Calculated properties

glassy Ga2O3, reaction Ga-O + HBr → Ga-Br + H-O of one molecule with one Ga-O bond, product of attack at the Ga of one GaO4 unit, on a typical 1.84 Å bond whose leaving O was shared by 3 Ga at 114° and 114° to it by r2SCAN+rVV10 (remark: a learned potential made the glass; other bonds change too; the molecule falls apart with no barrier; the attacked bond doesn't fully break) -> Bader charge of the attacked Ga 1.92 e, Bader charge of the leaving O -1.31 e, Bader charge of the molecule's Br -0.58 e, Bader charge of the transferred H 0.66 e